Computed values

Compound	System	Method	Remark	Phononic thermal conductivity k_ph at 200 K [W/(m·K)]	Phononic thermal conductivity k_ph at 400 K [W/(m·K)]	Phononic thermal conductivity k_ph at 600 K [W/(m·K)]
3C-silicon carbide	interstitial Fe atom (Fe_i), neutral charge state, spin moment 2 μ_B, defect density 1×10²⁰ cm⁻³	r²SCAN + T-matrix and Boltzmann transport	this method missed its lab check; leaves out scattering by the defect's spin or reorientation; may not be converged in the phonon mesh	272	156	113